crystal, space group, system, functional, result
RhNi5MnTa, Pmmm, +1.6% uniaxial strain along [010], PBEsol, net magnetic moment μ 0.51 μB per atom
Ni4Pd3Fe, I4/mmm, -, PBEsol, density ρ 10.38 g cm⁻³; average nearest-neighbour interatomic distance 2.545 Å; lattice parameter along the a axis 3.697 Å; unit-cell edge length c 14.28 Å; mean Fe-site bond distance (CN = 12) 2.557 Å